DFT results

| Crystal | System | Method | Remark | Result |
|---|---|---|---|---|
| β-Si₃N₄(0001) surface with 6.0 NH₂/nm² and 6.0 NH/nm² | reaction Ga-N-H* + AlCl3 → Ga-N-AlCl2* + HCl (next cycle's ligand exchange; following N-H* + GaMe3 → N-GaMe2* + CH4 and then N-GaMe2* + NH3 → N-GaMe(NH2)* + CH4 and then N-GaMe(NH2)* + NH3 → N-Ga(NH2)2* + CH4; the grafted Ga is bonded to one N and one NH2 of the surface), 1.50 nm² cell | RPBE//r2SCAN+rVV10 | not checked against measurements | adsorption energy E_ads of the reactant (negative = exothermic) -1.43 eV; ΔE from infinitely separated reactants to infinitely separated products for the best of the sites tested -0.55 eV |
| α-cristobalite SiO2(101) with 4.9 single silanols per nm² | reaction La-O-H* + Sn(NMe2)4 → La-O-Sn(NMe2)3* + HNMe2 (next cycle's ligand exchange; following O-H* + LaCp3 → O-La(C5H5)2* + CpH and then O-La(C5H5)2* + H2O → O-La(C5H5)(OH)* + CpH and then O-La(C5H5)(OH)* + H2O → O-La(OH)2* + CpH; the grafted La is bonded to two O and two OH of the surface), 1.63 nm² cell | HSE06-D3(BJ)//r2SCAN+rVV10 | not checked against measurements; the reference surface relaxed to a lower form; the starting fragment isn't quite the equation's | adsorption energy E_ads of the reactant (negative = exothermic) -1.79 eV; energy of reaction ΔE_r (reactants and products both separated) -1.28 eV; reaction energy ΔE from non-interacting reactants to adsorbed products, desorption not included -2.06 eV; desorption energy E_des of the gaseous product 0.78 eV |